compound & system & theory & remark & ΔE_conv [eV] \\
\hline
clean α-Fe2O3(01-12) surface & reaction Fe* + WF6(g) → [1 W in Fe's place, with 3 F adsorbed]* + FeF3(g) at a top Fe atom (originally bonded to 5 O), 1.35 nm^2 surface supercell & HSE06-D3(BJ)//r²SCAN+rVV10 & not checked against measurements; a structure isn't fully relaxed & -1.61 \\